Calculated properties

According to harmonic transition-state theory on r2SCAN+rVV10//rev-vdW-DF2, the reaction Ir(MeCp)(chd)* → Ir(cyclo[C(CH2)CHCHCHCH])(chd)* + H* on Ir(111) (chd: 1,3-cyclohexadiene) (remark: the same calculation in rev-vdW-DF2 missed its lab check on barriers; an adsorbate's ring lies on the surface, and has nearly left its metal) has a log₁₀(k_−1/s⁻¹), reverse step, per site with θ = 1 for each reacting adsorbate, T = 300 °C of -18.0.
According to r2SCAN+rVV10, a surface O atom (bonded to H and Si, and to B of the adsorbate; donating an H bond to O; 0.1 Å below the adsorbate-free surface's top heavy atom) beside intact adsorbed BCl3 on SiO2(10-10) (α-quartz) hydroxylated with 7.6 vicinal silanols per nm² (surface coverage 0.76 nm⁻²) has an internuclear distance of the oxygen-hydrogen bond of 1.05 angstrom, an internuclear distance of the oxygen-silicon bond of 1.68 angstrom, an oxygen–boron bond distance to the adsorbate of 1.54 angstrom and a H···O distance as donor D in D–H···O of 1.43 angstrom.
According to ωB97X-D3(BJ), the prereaction complex for the ligand exchange WBr5(g) + SiH2I2(g) → WBr4I(g) + SiH2BrI(g) (spin multiplicity 2) has a r_Si–Br (bond formed during the reaction) of 3.32 angstrom and a Mayer bond order for the silicon–bromine bond established in the course of the reaction of 0.07.
At the DFT-r2SCAN level, Sc replacing Zn in zinc-blende ZnSe (charge +1, atom: Se with 3 Zn at 2.50 Å and 1 Sc at 2.56 Å, 2.6 Å from the defect) shows a Se Bader charge q (ground state) of -0.95 e and a change in Se Bader charge relative to the perfect crystal of -0.15 e.
At the DFT-r2SCAN level, an O atom (bonded to 2 Ga and 1 Zn; 3.54 Å from the defect) at interstitial H (charge -1; as H on metal; nearest metals Ga at 1.7 Å, Zn at 1.9 Å, Ga at 2.5 Å, Ga at 2.6 Å and Ga at 3.2 Å) in amorphous In-Ga-Zn oxide (In:Ga:Zn = 1:4:1) (remark: not checked against measurements; a learned potential made the glass; usually not the lowest form at this charge; without the cell's charged background, about 0.2 eV higher per unit of positive charge; with the core hole its sign may differ) shows an O 1s XPS binding energy shift (initial-state approximation) referenced to the mean of all O sites in the defect-free film of -0.14 eV and an O 1s binding energy shift in the initial-state approximation, relative to the same atom without the defect of -0.09 eV.
At the DFT-r2SCAN level, H_i in the interface region of HfO2 on In-terminated InP(001) (1.3 Å into the InP from interface 2, the lower cation-terminated (001) face of InP against HfO2, bonded to 1 O at charge +1, bonded to 1 Hf + 1 In at charge -1, Fermi level at the VBM of InP, against H2 molecules) (remark: one site in one model; not checked against measurements) shows an E^f (q = 0) of 1.59 eV.
At the optB88-vdW//rev-vdW-DF2 level, the reaction CH3CH2CH2CH2* → CH3CH2CH2CH* + H* on Si-terminated TiSi(210) (axes b < c < a) (remark: not checked against measurements) shows a reaction energy for separately adsorbed reactants and products of -0.18 eV.
At the PBE0-D3(BJ)//ωB97X-D3(BJ) level, the gas-phase ion-pair formation e⁻ + AlMe(NMe2)2 → AlMe(NMe2)⁻ + NMe2⁺ (rearranged) + e⁻ (remark: not checked against measurements) shows a 0 K thermochemical threshold energy of 8.67 eV.
According to DD-PBE0 on HSE06 geometries, a defect pair of Al replacing Si and Al replacing Si in 3C-silicon carbide (3C polytype, charge -1, spin 1/2, about C2v symmetry, nucleus: Al with 4 C at 1.96 to 2.01 Å, part of the defect, 2.01 Å from the atom with the most spin, mean of 2 alike) has a ²⁷Al nuclear quadrupole coupling constant (NQCC) of 8.21 MHz and a site spin magnetisation (Voronoi-cell integration) of 0.030 electrons.
According to DFT-r2SCAN, an In atom (bonded to 5 O; to 6 O without the defect; 3.67 Å from the defect) at interstitial H (charge -1; as a hydroxyl; nearest metals In at 2.4 Å, In at 2.5 Å, In at 2.5 Å, In at 2.6 Å and Ga at 3.0 Å) in amorphous In-Ga oxide (In:Ga = 2:1) (remark: not checked against measurements; a learned potential made the glass; metals trap two of the electrons, and in HSE06 such forms are almost never as stable as charge +1; includes a lasting rearrangement of the glass; without the cell's charged background, about 0.2 eV higher per unit of positive charge; with the core hole its sign may differ) has an In 1s XPS binding energy shift (initial-state approximation) referenced to the mean of all In sites in the defect-free film of 0.26 eV and an In 1s binding energy shift in the initial-state approximation, relative to the same atom without the defect of 0.01 eV.
According to PBEsol ΔSCF on r2SCAN+rVV10 geometries, a C atom (bonded to H, N and C; one of 2 alike) of intact adsorbed pyridine on Si(111), with one F on each top Si atom (coverage 0.87 per nm²) (remark: an idealized termination; less sure, as electrons probably drifted into a level that the hole pulls down) has a C 1s BE (vs. E_vac of the adsorbate-free surface, one-point calibration to experiment) of 292.40 eV.
According to LAK on r2SCAN geometries, an In atom (bonded to 5 O and 1 H; to 5 O without the defect; 2.00 Å from the defect) at an O vacancy holding one H (charge +1; as H on metal; the missing O was bonded to 3 In; nearest metals In at 2.2 Å, In at 2.5 Å, In at 2.6 Å, In at 2.8 Å and Ga at 3.0 Å) in indium gallium oxide (amorphous, 3 In per 1 Ga) (remark: such values missed their lab check, which had only other elements; a learned potential made the glass) has a ¹¹⁵In NMR quadrupolar coupling parameter C_Q of -182 MHz.
At the DFT-r2SCAN level, an In atom (bonded to 6 O at 2.09 to 2.27 Å) in amorphous In-Ga-Zn oxide (In:Ga:Zn = 3:1:1) (defect-free, quenched sample 5) (remark: such values missed their lab check, which had only other elements; a learned potential made the glass) shows a ¹¹⁵In NMR quadrupolar coupling parameter C_Q of -213 MHz and a quadrupolar asymmetry parameter η_Q of 0.35.
At the HSE06 on r2SCAN geometries level, a Ga atom (bonded to 4 O; 3.44 Å from the defect) at interstitial H (charge -1; as a hydroxyl; nearest metals Ga at 2.5 Å, Ga at 2.6 Å, Zn at 2.6 Å, Zn at 2.9 Å and Zn at 3.4 Å) in amorphous Ga-Zn oxide (Ga:Zn = 1:1) (remark: such values missed their lab check; a learned potential made the glass; metals trap two of the electrons; includes a lasting rearrangement of the glass) shows a C_Q(⁷¹Ga) of 21.1 MHz.
At the transition-state theory with Eckart tunneling on PBE0-D3(BJ)//ωB97X-D3(BJ) level, the gas-phase ligand exchange Ta((CH3)3CN)(N(CH3)2)3 + SiH2Cl2 → Ta((CH3)3CN)(N(CH3)2)2Cl + SiH2ClN(CH3)2 (remark: not checked against measurements; overstated, as the saddle lies below the reactants) shows a base-10 logarithm of the limiting high-pressure rate constant k_∞ in cm³ molecule⁻¹ s⁻¹ at 100 °C of -16.2, a base-10 logarithm of the limiting high-pressure rate constant k_∞ in cm³ molecule⁻¹ s⁻¹ at 200 °C of -16.3, a base-10 logarithm of the limiting high-pressure rate constant k_∞ in cm³ molecule⁻¹ s⁻¹ at 300 °C of -16.3 and a base-10 logarithm of the limiting high-pressure rate constant k_∞ in cm³ molecule⁻¹ s⁻¹ at 400 °C of -16.3.
According to HSE06 at r2SCAN's lattice, a defect pair of Ti replacing In and the O self-interstitial in bixbyite indium(III) oxide in Ia-3, No. 206 (charge +1, C1 symmetry, local vibrational mode: the only one, mainly a stretch of O-O) (remark: its lab check passed, but had no case like this) has a harmonic vibrational frequency of 1010 cm⁻¹.
At the HSE06 (partly with r2SCAN force constants) + T-matrix and Boltzmann transport level, Sr replacing In in zinc-blende indium(III) phosphide in F-43m, No. 216 (defect charge -1, conc. 1E20 cm-3, temp. 300 K, relaxation-time approx., w/o free-carrier scattering) (remark: the same calculation in r2SCAN missed its lab check on dopants that give free carriers; the defect's scattering is probably a little low) shows an upper cutoff frequency for 50% of the cumulative phonon thermal conductivity of 1.7 THz and a cutoff phonon mean free path for 50% accumulation of κ_lat of 210 nm.
At the RPBE//rev-vdW-DF2 level, the reaction IrCl(CO)3* → IrCl(CO)2* + CO* on Si-terminated IrSi(011) (axes b < a < c) precovered with 7.6 I per nm² (1.57 nm² cell) (remark: no saddle was found on the path; the reactant is unbound in this method, so this means little) shows a top of the proposed energy profile, referenced to the adsorbed reactant of 0.70 eV.
At the r2SCAN+rVV10 level, a Hf atom (bonded to 4 Cl, and to F of the surface) of intact adsorbed HfCl4 on β-Si3N4(0001) surface with 6.0 F and 6.0 NH per nm² (surface coverage 0.67 nm⁻²) shows a shortest Hf–Cl bond of 2.30 angstrom, a maximum bond distance r_max(Hf–Cl) of 2.35 angstrom, an interatomic distance of the Hf-F bond (adsorbate to substrate) of 2.39 angstrom and a vertical distance above the highest heavy atom of the adsorbate-free surface of 2.4 angstrom.
According to ωB97M-V//r2SCAN+rVV10, the etch step *HfF5 + *O + HF(g) + HF(g) → *HfF5-F + *O-H + HF(g) (HF splitting its H-F bond over HfF5 and O, with a second HF as the proton's relay) on amorphous HfO2 with 6.7 F per nm² (at a site where one Hf atom starts bonded to F at 1.89, F at 2.06, F at 2.09, F at 2.15, F at 2.16, O at 1.96 Å, 1.19 nm² cell) (remark: not checked against measurements; an adsorbed atom ends beneath the surface; one patch of a glass that a learned potential made; one site of one small amorphous model; the surface is metastable, as it has a lower form) has an energy of the separated products relative to the separated reactants, at the most favourable site found of -0.88 eV.
At the RPBE//rev-vdW-DF2 level, the elementary step SiHCl3* → SiCl3* + H* on the F-precovered (10.1 per nm²) Si-terminated RhSi(011) surface of MnP type, axes b < a < c (slab cell with a surface area of 1.58 nm²) (remark: the surface itself rearranges; the layer rearranges into a lower form than its reference; the layer has a lower arrangement that the search missed; counts from the reactant's rearranged layer; the top may be too high, as its layer is in a higher form than the reactant's; may include a further rebuilding of the surface; the reactant is unbound in this method, so this means little) shows an E_TS − E_IS, with the adsorbed reactant as initial state of 1.16 eV.
At the DFT-HSE06 level, P replacing Al in wurtzite aluminum nitride (spin-polarized, total moment 0 μB at charge state 0 and 1 μB at charge state -1) (remark: one charge is never the lowest (negative U)) shows an acceptor ionization energy (−/0) of 4.92 eV and a (−/0) charge transition level below the CBM of 0.68 eV.
According to transition-state theory on r2SCAN+rVV10, one HF molecule in a-As2Se3 (closest guest–host pair H···Se at 2.04 Å, in one cell's bottleneck centred 2.24 Å from the nearest atom of the glass without the guest) (remark: not checked against measurements; a learned potential made the glass; may hold only below about 10^3 Pa; a lower path may be missing; uncertain by an order of magnitude or more; a real film may be far more permeable) has a decadic logarithm of the gas permeability coefficient in mol·m⁻¹·s⁻¹·Pa⁻¹ for that cell at infinite dilution and 25 °C of -20.2.
According to PBEsol on rescaled r2SCAN geometries, a free-standing 0.68 nm thick (11-20) film of Ru in P63/mmc (5 atomic layers, with 5 O atoms/nm² adsorbed in an ordered layer on the top face, 300 K, current along [0001]) (remark: not checked against measurements; functionals differ widely on its moments) has a ballistic Landauer conductance per width of 8.36 G₀/nm, a ballistic Landauer conductance per cross-sectional area G/A of 0.962 ×10¹⁵ S/m², a bulk-normalized ballistic conductance per area of 0.568, a conductivity relative to bulk at the same constant relaxation time of 0.172 and a ballistic conductance relative to the clean film along the same crystal direction of 0.673.